Task: estimate the DFT-LDA result for Sr2HfZrO6 [No. 14] (remark: doubtful).
Answer: hole mass (harmonic mean over directions) 4.325 m_e